Computed values

Task: estimate the DFT-r2SCAN result for La2Pd4ZnSn3 [#115].
Answer: density of states at the Fermi level with spin-orbit coupling 0.58 per eV per atom

Q: What does DFT-r2SCAN give for Ti6Ta2Mo [P-3]?
A: The density of states at the Fermi level with spin-orbit coupling is 0.96 per eV per atom.

Q: What does DFT-r2SCAN give for FeZr4S8 [#12]?
A: The mean Bader charge on iron atoms is 0.97 e, the mean Bader charge on zirconium atoms is 2.07 e and the mean Bader charge on sulfur atoms is -1.16 e.

Q: What does DFT-r2SCAN give for NdYbS3 [Cmcm]?
A: The number of 5d electrons per neodymium atom in filled states is 1.8, the number of 5d electrons per ytterbium atom in filled states is 1.9, the number of 4f electrons per ytterbium atom in filled states is 13.3, the centre of gravity of the occupied Yb 4f states with respect to the Fermi energy is -1.57 eV, the number of 3p electrons per sulfur atom in filled states is 4.7 and the centre of gravity of the occupied S 3p states with respect to the Fermi energy is -1.95 eV.